DFT results

[r2SCAN meta-GGA] cubic BiPdF₆ (#225): avg. Bader vol. (Bi) = 16.8 Å^3, avg. Bader vol. (Pd) = 12.6 Å^3, avg. Bader vol. (F) = 16.6 Å^3
[r2SCAN meta-GGA] Ca2PtAs2 (C2/m): avg. Bader vol. (Ca) = 14.0 Å^3, avg. Bader vol. (Pt) = 28.0 Å^3, avg. Bader vol. (As) = 28.2 Å^3
[r2SCAN meta-GGA] Ba3(PSe4)(PO4) (P-1): avg. Bader vol. (Ba) = 26.2 Å^3, avg. Bader vol. (P) = 8.6 Å^3, avg. Bader vol. (O) = 16.2 Å^3, avg. Bader vol. (Se) = 35.0 Å^3
[r2SCAN meta-GGA] hexagonal CaCuAg (#187): avg. Bader vol. (Ca) = 14.5 Å^3, avg. Bader vol. (Cu) = 22.2 Å^3, avg. Bader vol. (Ag) = 27.6 Å^3
[r²SCAN+rVV10] monoclinic Nb₂MoS₆ (#12): avg. Bader vol. (Mo) = 13.2 Å^3, avg. Bader vol. (Nb) = 11.7 Å^3, avg. Bader vol. (S) = 23.2 Å^3
[r2SCAN meta-GGA] orthorhombic RbY(SeO₃)₂ (#62): avg. Bader vol. (Rb) = 25.9 Å^3, avg. Bader vol. (Y) = 12.7 Å^3, avg. Bader vol. (Se) = 17.8 Å^3, avg. Bader vol. (O) = 16.9 Å^3
[r2SCAN meta-GGA] monoclinic LiTiVSe₄ (#8): avg. Bader vol. (Li) = 3.8 Å^3, avg. Bader vol. (Ti) = 9.6 Å^3, avg. Bader vol. (V) = 10.5 Å^3, avg. Bader vol. (Se) = 30.6 Å^3
[r²SCAN+rVV10] tetragonal BaAuSb (#109): avg. Bader vol. (Ba) = 27.8 Å^3, avg. Bader vol. (Au) = 30.7 Å^3, avg. Bader vol. (Sb) = 33.6 Å^3
[r²SCAN+U] monoclinic Ba₂AcPuO₆ (#14): avg. Bader vol. (Ba) = 24.7 Å^3, avg. Bader vol. (Ac) = 21.4 Å^3, avg. Bader vol. (Pu) = 14.7 Å^3, avg. Bader vol. (O) = 15.8 Å^3
[r2SCAN meta-GGA] tetragonal NiPd₄AlP (#123): avg. Bader vol. (Ni) = 12.1 Å^3, avg. Bader vol. (Pd) = 16.8 Å^3, avg. Bader vol. (Al) = 6.4 Å^3, avg. Bader vol. (P) = 12.7 Å^3
[r²SCAN+rVV10] monoclinic Tl₂MnU₂Se₆ (#12): avg. Bader vol. (Tl) = 32.0 Å^3, avg. Bader vol. (Mn) = 13.2 Å^3, avg. Bader vol. (U) = 20.7 Å^3, avg. Bader vol. (Se) = 33.8 Å^3
[r2SCAN meta-GGA] FeRh6Ga5 (Cmmm): avg. Bader vol. (Fe) = 10.1 Å^3, avg. Bader vol. (Rh) = 16.3 Å^3, avg. Bader vol. (Ga) = 10.8 Å^3